DFT results

Compound; Symmetry; Case; experiment; Functional; Remark; Electron effective mass m* [m_e]
YAl4N5; No. 166; -; -; GGA-PBE; -; 0.49
α-trisilicon tetranitride; -; uniaxial [0001] strain of -0.8%; Si3N4 (amorphous): electron mass = 0.5 m_e (film, approximate value); GFN1-xTB (tight binding); -; 0.86
magnesium titanium trioxide; No. 99; -; -; optB88-vdW; doubtful; 1.00
CdZnW2O8; No. 3; (100) in-plane biaxial strain of +1.6%; -; GGA-PBE; doubtful; 1.70
CaMg2Bi2; No. 164; (0001) in-plane biaxial strain of +1%; -; GGA-PBE; -; 0.04
CaMg2PBi; No. 156; -; -; LAK; -; 0.39
RbLaZr2O6; No. 38; -; -; GGA-PBE; doubtful; 0.80
AsSbSTe2; -; sheet, -1.5% biaxial strain in its plane; -; GGA-PBEsol; -; 0.09
LiCoOSe; No. 160; at p = 6 GPa; -; PBE+U; -; 2.19
PbSnSSe; No. 38; -; -; vdW-DF-C09; doubtful; 0.12
SnS2; -; sheet, +1% biaxial strain in its plane; -; GGA-PBEsol; -; 0.37
AlBN2; No. 38; at p = 1.5 GPa; -; LDA; -; 0.46
Ti2Si3C5; No. 156; uniaxial [0001] strain of -0.5%; -; GGA-PBEsol; doubtful; 0.90
SnSi5; No. 44; -; -; WC; doubtful: the gap is so narrow that the bands may be inverted; 0.26
BaSrZr2O6; No. 225; -; -; GGA-PBEsol; -; 0.48
BaSrHf2O6; P4/mmm; -; -; r²SCAN; -; 0.48
defect chalcopyrite zinc indium telluride; -; at p = 1.5 GPa; -; GGA-PBEsol; doubtful; 0.09
cubic perovskite YAlO3; Pm-3m; -; -; GGA-PBEsol; -; 0.44
TiO2; Fd-3m; +2.4% biaxial strain in the (001) plane, other dimensions held; unstrained TiO2 (anatase, I41/amd): electron mass = 1 m_e (smallest effective mass, slightly oxygen-deficient); GGA-PBEsol; -; 0.95
zinc monoxide; No. 186; -; ZnO (hexagonal (C6v), P63mc): electron mass = 0.28 m_e (single crystal); GGA-PBE; -; 0.12
CdHgZn2Te4; No. 160; -; -; GGA-PBEsol; doubtful: the gap is so narrow that the bands may be inverted; 0.03
PtZrTiS6; -; 2D slab, in the unit cell of HfZrTiS6; -; GGA-PBE; -; 1.09
Al4HfTiO10; No. 38; (001) in-plane biaxial strain of +2.4%; -; r²SCAN; doubtful; 3.66
B2NP; Amm2; -; -; rVV10; -; 0.48